DFT results

Si(111), with one F on each top Si atom, surface Si atom (bonded to 3 Si, and to Cl of the adsorbate; 1.6 Å below the adsorbate-free surface's top heavy atom) beside reacted ZrCl4 (split into Cl3FZr (with F from the slab, on F) and Cl (on Si)), coverage 0.87 per nm² / r²SCAN on r²SCAN+rVV10 geometries (remark: an idealized termination; other products may be lower) / Si Bader charge (ground state) 0.65 e / final-state Bader charge of Si, including the core-hole charge -0.57 e
clean (111) surface of Cu2O, Si atom (in H8NSi3; bonded to 3 H and N, and to Cu of the surface) of reacted trisilylamine (split into H8NSi3 (on Cu and O) and H (on Cu)), adsorption density 0.81 nm⁻² / r²SCAN on r²SCAN+rVV10 geometries (remark: another termination may be more stable; the surface is metastable, as it has a lower form; other products may be lower) / Si Bader charge (ground state) 2.72 e / final-state Bader charge of Si, including the core-hole charge 1.93 e / increase in the adsorbate's Bader electron population with the core hole (an overestimate of the charge transfer) 0.35
bare β-Si3N4 (0001) surface, surface Si atom (bonded to 3 N, and to C of the adsorbate; 0.2 Å below the adsorbate-free surface's top heavy atom) beside intact adsorbed AlMe2(OiPr), adsorption density 0.67 nm⁻² / r²SCAN on r²SCAN+rVV10 geometries (remark: the surface is metastable, as it has a lower form; at best metastable, as a reacted form is lower) / Si Bader charge (ground state) 3.00 e / final-state Bader charge of Si, including the core-hole charge 2.76 e
4H-silicon carbide, Be at the C position, 4H phase, q = +2, C lattice site with 4 C–Si distances of 1.89 Å / DFT-r2SCAN / Bader charge of one Si atom 1.9 Å from the defect center (lower value of the 2 types at that distance) 1.90 e / 2-atom average QTAIM charge for the higher-valued of 2 kinds of Si site 1.9 Å from the defect centre 2.05 e / Bader effective charge of an individual C atom at a distance of 2.2 Å from the defect center -2.78 e / 2-atom average of the C net atomic charge (Bader) at 2.4 Å from the defect center -2.88 e / Bader effective charge of an individual Si atom at a distance of 2.8 Å from the defect center 1.97 e / 2-atom average of the Si net atomic charge (Bader) at 2.9 Å from the defect center 2.74 e